Computed values

| Formula | Symmetry | Functional | Result | experimental value |
|---|---|---|---|---|
| WPdPt14 | P4/mmm | r2SCAN meta-GGA | average QTAIM atomic volume of W 12.3 Å^3; average QTAIM atomic volume of Pd 13.3 Å^3; average QTAIM atomic volume of Pt 15.6 Å^3 | - |
| Sc3Rh4In | R-3m | r2SCAN meta-GGA | ε′(633 nm) -3.2; optical dielectric constant (imaginary part, 633 nm) 12 | - |
| Ba8Sr6Pt | R-3, no. 148 | r2SCAN meta-GGA | net spin moment with SOC 1.45 μB per formula unit | - |
| Ca6Rh2Sn | Immm, no. 71 | r2SCAN meta-GGA | enthalpy of formation -0.5 eV/atom | - |
| BaNb2As2 | I4/mmm, no. 139 | r2SCAN meta-GGA | shear modulus of elasticity 38.6 GPa; elastic modulus (E) 99.8 GPa; Poisson's ratio ν 0.29; mass density 6.64 g/cm³; bulk modulus B 79.0 GPa; Ranganathan–Ostoja-Starzewski anisotropy index 1.1 | - |
| Sr3Pt4Ga4 | Immm, no. 71 | r2SCAN meta-GGA | theoretical E_gap with SO coupling 0.00 eV | - |
| Ru2AgZn9 | P4/mmm, no. 123 | r2SCAN meta-GGA | average QTAIM atomic volume of Ru 17.3 Å^3; average QTAIM atomic volume of Ag 17.6 Å^3; average QTAIM atomic volume of Zn 12.7 Å^3 | - |
| FeVO4 | Pnc2, no. 30 | HSE06 hybrid DFT | theoretical lowest direct bandgap 3.03 eV | FeVO4 (P-1): optical gap 2.1 eV |
| cubic inverse perovskite Ca3SiO | - | r2SCAN meta-GGA | Pugh's ratio B/G 1.18; longitudinal speed of sound 7.31 km s⁻¹; shear wave velocity 4.62 km s⁻¹; Debye velocity 5.08 km s⁻¹; Debye temperature θ_D 551 K; κ_min 1.2 W m-1 K-1 | - |
| BaAu4SnSb2 | P4/mmm, no. 123 | r²SCAN+rVV10 | magnitude of C_Q(Sb) 255 MHz; Sb NQR frequency ν_NQR (highest line) 76.6 MHz | - |
| LaMg11Ni | C2/m | r2SCAN meta-GGA | Im ε_inter at ħω = 0.5 eV 115; Im ε_inter at ħω = 0.75 eV 60; Im ε_inter at ħω = 1 eV 43; Im ε_inter at ħω = 1.25 eV 39; Im ε_inter at ħω = 1.5 eV 35; Im ε_inter at ħω = 2 eV 19 | - |
| Mg6Rh2Au | P-3m1, no. 164 | r2SCAN meta-GGA | 4d orbital population per Rh atom (occupied states) 9.0; normalized first moment of the occupied Rh 4d projected density of states about E_F -2.05 eV; 5d orbital population per Au atom (occupied states) 9.8; normalized first moment of the occupied Au 5d projected density of states about E_F -5.43 eV | - |
| ordered Cu3Ga0.5Al0.5 | Pmm2, no. 25 | r2SCAN meta-GGA | 3d orbital population per Cu atom (occupied states) 9.7; normalized first moment of the occupied Cu 3d projected density of states about E_F -3.47 eV; 4s orbital population per Ga atom (occupied states) 1.3; normalized first moment of the occupied Ga 4s projected density of states about E_F -7.32 eV; 4p orbital population per Ga atom (occupied states) 2.9; normalized first moment of the occupied Ga 4p projected density of states about E_F -4.04 eV | - |
| TiNb2Rh9 | P4/mmm | r2SCAN meta-GGA | bulk modulus K 266 GPa | - |
| BaCuAg | P-6m2 | r2SCAN meta-GGA | Ba 5d PDOS at E_F (states/eV/Ba atom) 0.55; Cu 3d PDOS at E_F (states/eV/Cu atom) 0.043; Ag 4d PDOS at E_F (states/eV/Ag atom) 0.025 | - |
| SrCa3Ru4O12 | Pm | r2SCAN meta-GGA | stiffness matrix element C46 -1.5 GPa | - |